Computed values

ZrN (Fm-3m), (111) surface, 15.9 Å slab, with a stepped cut in a cell of 6.49 × 6.49 Å at 60°, on one of the slab's two faces, for the Zr atom 2.12 Å below the outermost atom / r²SCAN (remark: r2SCAN probably overstates the clean faces' magnetism) / Bader charge 2.18 e / shortest Zr-N distance 2.279 Å / atomic magnetic moment 0.00 μB
silicon carbide (#216), (100) slab, 19.6 Å slab, cut between atomic planes 1.09 Å apart, with Si outermost on one side and C on the other, reconstructed in a cell of 4.35 × 4.35 Å, on the side cut with C outermost, for the Si atom 1.32 Å below the outermost atom / r²SCAN (remark: may depend on the slab's thickness) / Bader charge 2.09 e / shortest Si-C distance 1.829 Å
LiTaO3 (R3c), (10-11) surface, LiNbO3-type structure, 16.9 Å slab, with a stepped cut in a cell of 5.47 × 9.09 Å at 86°, on one of the slab's two faces, for the O atom 0.68 Å below the outermost atom / r²SCAN (remark: may depend on the slab's thickness; the slab may have begun to change phase, so it may depend on the thickness) / Bader charge -1.29 e / shortest O-Ta distance 1.92 Å
niobium (#229), (211) slab, 16.2 Å slab model cleaved along a stepped path, 2.86 Å by 9.34 Å cell, Nb atom 2.35 Å deeper than the atom nearest the vacuum / r²SCAN (remark: r2SCAN probably overstates the clean faces' magnetism) / Bader charge -0.06 e / shortest Nb-Nb distance 2.844 Å
zinc oxide (#186), (0001) slab, wurtzite phase, slab thickness 20.9 Å, stepped cut, in-plane cell vectors of 6.48 and 6.48 Å at 60° to each other, O at a depth of 0.95 Å from the outermost atom on one face / r²SCAN (remark: may depend on the slab's thickness) / Bader charge -1.22 e / shortest O-Zn distance 1.879 Å
STO (#221), (111) slab, cubic perovskite structure, 15.8 Å thick slab, stepped termination in a 5.52 Å × 9.57 Å in-plane cell, for the Ti atom 1.47 Å beneath the topmost atom / r²SCAN (remark: in r2SCAN the structure is unstable, or nearly so, even before it's strained; may depend on the slab's thickness) / Bader charge 2.17 e / shortest Ti-O distance 1.765 Å
zirconium carbide (#225), (111) slab, 16.3 Å slab, stepped termination, surface cell 6.66 × 6.66 Å with a 60° angle, Zr atom 1.45 Å below the topmost atom / r²SCAN (remark: may depend on the slab's thickness; r2SCAN probably overstates the clean faces' magnetism; the clean faces are a reconstruction, which may need heat to form) / Bader charge 1.67 e / atomic magnetic moment 0.10 μB
titanium diboride (#191), (10-10) slab, AlB2-type, stepped cut, slab 15.7 Å, a × b = 3.02 × 6.45 Å, B 1.56 Å deeper than the outermost atom / r²SCAN (remark: r2SCAN probably overstates the clean faces' magnetism) / Bader charge -0.62 e / shortest B-B distance 1.716 Å